Computed values

- monoclinic HfO2, native Hf interstitial, total spin moment of 0 μB in the +2 charge state and 1 μB in the +1 charge state: DFT (r2SCAN) (remark: a lower electronic state was found; the host also self-traps holes; such values missed their lab check) PL band width W(0 K) for hole capture by the +1 state 0.45 eV